The reaction HBr(g) → Br(surface) + 1/2 H2(g) on Br-covered Si(111) at 10.4 Br atoms/nm², starting from the clean (2×2) reconstruction with adatoms and rest atoms (1.53 nm² supercell) was studied in HSE06//r²SCAN+rVV10 (remark: r2SCAN+rVV10 missed its lab check on metals; a rebuilt layer, which a real surface needn't reach), where its average reaction energy from zero to this coverage equals -1.28 eV.

The reaction O(g) → O(surface) on Ge(111), with one Cl on each top Ge atom, after adsorbing 14.4 O per nm² (1.25 nm² cell) was studied in r²SCAN+rVV10 (remark: this method missed its lab check on metals; a rebuilt layer, which a real surface needn't reach), where its average reaction energy from zero to this coverage equals -5.26 eV.

Within RPBE//r²SCAN+rVV10, the reaction HF(g) → F(surface) + 1/2 H2(g) on initially unpassivated ruthenium (10-10) surface with fluorine adsorbed to an areal density of 13.1 atoms/nm² (0.92 nm² supercell) (remark: r2SCAN+rVV10 missed its lab check; r2SCAN+rVV10's magnetism here may be an artefact) is found to have an average reaction energy from zero to this coverage of 0.11 eV.

The reaction HF(g) → HF(surface, split or whole) on restructured clean m-ZrO2(001) after adsorption of 16.8 HF molecules per nm² (1.07 nm² supercell) was studied in (RPA+rSE)@PBEsol//r²SCAN+rVV10 (remark: not checked against measurements; a rebuilt layer, which a real surface needn't reach; rSE may overbind here), where its average reaction energy from zero to this coverage equals -1.51 eV.

The reaction H2O(g) → O(surface) + H2(g) on initially unpassivated palladium (111) surface with oxygen adsorbed to an areal density of 7.6 atoms/nm² (0.79 nm² supercell) was studied in RPBE//r²SCAN+rVV10 (remark: r2SCAN+rVV10 missed its lab check; a rebuilt layer, which a real surface needn't reach; its electronic state is in doubt; r2SCAN+rVV10's magnetism here may be an artefact), where its average reaction energy from zero to this coverage equals 1.82 eV.

The reaction HCl(g) → Cl(surface) + 1/2 H2(g) on bare ZrN(100) following chlorine adsorption, 2.4 × 10¹⁴ cm⁻² Cl added (0.84 nm² supercell) was studied in RPBE//r²SCAN+rVV10 (remark: not checked against measurements), where its average reaction energy from zero to this coverage equals -1.92 eV.

The reaction HCl(g) → HCl(surface, split or whole) on 4H-SiC(000-1) surface with every top C atom bearing one H, once 6.1 HCl/nm² have been adsorbed (0.98 nm² supercell) was studied in rev-vdW-DF2//r²SCAN+rVV10 (remark: r2SCAN+rVV10 missed its lab check on metals; a rebuilt layer, which a real surface needn't reach; on the hexagonally stacked one of this polytype's two terraces), where its average reaction energy from zero to this coverage equals -0.57 eV and its mean ΔE_rxn from 4.1 nm⁻² up to this coverage equals -0.53 eV.

The reaction 1/2 O2(g) → O(surface) on initially bare GaAs(110), after adsorbing 13.3 O per nm² (1.35 nm² cell) was studied in HSE06//r²SCAN+rVV10 (remark: r2SCAN+rVV10 missed its lab check on metals; a rebuilt layer, which a real surface needn't reach), where its average reaction energy from zero to this coverage equals -2.36 eV and its mean ΔE_rxn from 8.9 nm⁻² up to this coverage equals -2.29 eV.